G0W0@ωB97X-D3(BJ)//ωB97X-D3(BJ) gives gaseous Ta(NtBu)(OH)3 (name: (tert-butylimido)trihydroxotantalum) (remark: not checked against measurements) a binding energy of occupied level 1 (counted from the highest, with levels of like energy grouped) of 9.2 eV, a binding energy of occupied level 2 (counted from the highest, with levels of like energy grouped) of 11.4 eV, a binding energy of occupied level 3 (counted from the highest, with levels of like energy grouped) of 11.8 eV, a binding energy of occupied level 4 (counted from the highest, with levels of like energy grouped) of 12.2 eV, a binding energy of occupied level 5 (counted from the highest, with levels of like energy grouped) of 12.3 eV and a binding energy of occupied level 6 (counted from the highest, with levels of like energy grouped) of 12.9 eV.
HSE06 ΔSCF gives an O atom (bonded to 2 Si at 1.60 to 1.61 Å with an angle of 153°; 3.2 Å from the defect's centre; 2.8 Å into the amorphous Si4O5N2 from the interface) at a Si dangling bond (backed by three Si, a model of the Pb1 centre) with added F (charge 0; 0.4 Å into the Si from the interface) in a stack of Si4O5N2/Si(001) (remark: atoms' shifts narrowly missed their lab check; one small model of the interface) a core-level O 1s binding-energy shift (relative to the mean line inside the amorphous Si4O5N2 without the defect) of -0.41 eV.